Simulation summary

r2SCAN+rVV10 gives tetragonal SrTiO3(001) in a reconstructed, hydroxylated SrO-terminated form with OH shared between two Sr and lattice OH, after F substitution of 6.6 OH nm⁻² (in-plane supercell area: 1.21 nm2) (remark: from a provisional projection) a mean ICOHP of the intact back bonds to O before the modification (surface Ti bonded to 1 F of the added atoms) of -4.83 eV and a mean ICOHP of the intact back bonds to O after the modification (surface Ti bonded to 1 F of the added atoms) of -4.90 eV.